DFT results

With DFT-HSE06, we obtain for the (Y_Hf + F_i) complex in monoclinic HfO2 (remark: Y_Hf–F_i can rearrange into a lower defect; F_i can rearrange into a lower defect) a binding energy (positive means attraction) for Y_Hf′ + F_i′ ⇌ (Y_Hf-F_i)′′ of 0.24 eV.